First-principles data

formula & symmetry & theory & mean interband ε2 from 800 to 2500 nm \\
\hline
RuMgB & Fddd, #70 & r2SCAN meta-GGA & 25 \\
Au3Pd4Sc & I4/mmm, #139 & r2SCAN meta-GGA & 48 \\
Ta4CoCu & P4/mcc & r2SCAN meta-GGA & 45 \\
ZnPd8Si2 & C2/m, #12 & r2SCAN meta-GGA & 33 \\
Sc4GeSe3 & Cmmm, #65 & r2SCAN meta-GGA & 5.9 \\
Al2NbTi3C2 & P3m1, #156 & r2SCAN meta-GGA & 29 \\
MoW2Ti3B4 & Amm2, #38 & r2SCAN meta-GGA & 31 \\
Ga4CuPd & I4/mcm, #140 & r2SCAN meta-GGA & 49 \\
PuPaP2 & R-3m, #166 & r2SCAN meta-GGA & 25 \\
Pd8Al2Sn & Immm & r2SCAN meta-GGA & 35 \\
Cu4Pt5Pd & P4/mmm, #123 & r2SCAN meta-GGA & 41 \\
Ga3ZnZr3 & C2/m, #12 & r2SCAN meta-GGA & 31 \\
Zn2Ru & I4_1/amd, #141 & r2SCAN meta-GGA & 27 \\
CuPt3Ba2Sb4 & P-4m2, #115 & r2SCAN meta-GGA & 25 \\
Pd5InSn & P4/mmm & r2SCAN meta-GGA & 31 \\
ZnAg2Sr4 & R-3m, #166 & r2SCAN meta-GGA & 35 \\
ScCu2Sn2 & I4/mmm & r2SCAN meta-GGA & 34 \\
SnPtSb & P2/m, #10 & r2SCAN meta-GGA & 26 \\
Fe2TiB4 & Immm, #71 & r2SCAN meta-GGA & 35 \\
Sn3Ti5O & P6_3/mcm, #193 & r2SCAN meta-GGA & 29 \\
Ga6CoCa & P4/mmm, #123 & r2SCAN meta-GGA & 38 \\
ReEr2B6 & Pbam, #55 & r2SCAN meta-GGA & 18 \\
Y8Ge5P & I-4, #82 & r2SCAN meta-GGA & 20 \\
Ag9ZnAl2 & P4/mmm & r2SCAN meta-GGA & 22 \\